Computed values

formula	space group	functional	result
MgZn3S2Se2	R-3m	HSE06 hybrid DFT	calculated energy gap 0.45 eV
Na2TiO3	C2/c	HSE06+BSE	Eb (lowest direct exciton) 2.082 eV; first bright exciton energy EX 3.595 eV; refractive index at λ = 589 nm from the Bethe–Salpeter equation 1.876